## antifluorite Na2S [Fm-3m], carriers: holes
full matrix elements in PBEsol, on HSE06's bands results
hole mobility calculated with full matrix elements: 2 cm²/Vs

## SrMg3Ga [P4/nmm], wavelength: 300, thickness: 10
PBEsol, for the best-conducting or the mean polarisation results
lowest plasmon energy for the electric field along the most conductive direction or averaged over directions: 10.66 eV

## TaO5As [P212121]
r2SCAN, of the electrons alone, at long wavelengths results
index of refraction: 1.898
linear birefringence: 0.084

## cotunnite-type BaBrCl
HSE06 hybrid DFT results
calculated electronic band gap: 5.6 eV

## MgPdSn [Pnma]
r2SCAN meta-GGA results
flat-surface absorptance averaged over the solar spectrum: 29 %
plasmonic figure of merit −ε′/ε″ at 633 nm: 1.00
reflectance at 633 nm: 71 %
daylight transmittance at a film thickness of 10 nm: 33 %
absolute reflectance anisotropy between polarizations at 633 nm: 3 points

## hexagonal Ge2Sb2Te5
r2SCAN+D4 results
ρ: 6.17 g cm⁻³
decomposition energy ΔEd (compound minus competing phases): 29 meV atom⁻¹
DOS at the Fermi level: 0.05 per eV per atom
expt.: density = 6.35 g/cm³ (trigonal, single crystal, X-ray density)

## Rb2SeCl4 [P4/mmm]
DD-RSH-CAM with spin-orbit coupling results
calculated smallest vertical gap relative to the band gap Eg, both from DD-RSH-CAM: 0.02 eV

## ReNaN2 [R3m], temperature: 300
Boltzmann equation in PET-MAD, on a structure that the potential relaxed and DFT didn't results
average κL at 300 K (MLIP, BTE): 66.47 W/m·K
phonon thermal conductivity in the direction of highest conductivity at 300 K from Boltzmann transport calculations with an ML potential: 92.60 W/m·K
MLIP-BTE phonon thermal conductivity at 300 K, minimised over all directions: 14.21 W/m·K
MLIP-based Boltzmann-transport lattice thermal conductivity anisotropy (highest/lowest direction) at 300 K: 6.52
mean phonon thermal conductivity κph at 300 K for isotopically pure material (Boltzmann transport, machine-learned force field): 67.98 W/m·K
phonon ⟨Γ/ω⟩ at 300 K (MLIP, BTE): 0.5 %

## BaCu2O2 [I41/amd]
r2SCAN with independent particles and HSE06's gap, where absorption reaches 1 per μm results
threshold energy hν for an absorption coefficient of 1 per micron: 2.76 eV

## Mo2MgCaO8 [P-3m1]
HSE06 hybrid DFT results
calculated Eg^dir: 5.73 eV

## GaBN2 [R-3m]
r2SCAN, averaged at 300 K results
average hole effective mass: 0.774 mₑ

## BeB2 [P63/mmc]
r2SCAN meta-GGA results
net magnetization: 0.0 μ_B/atom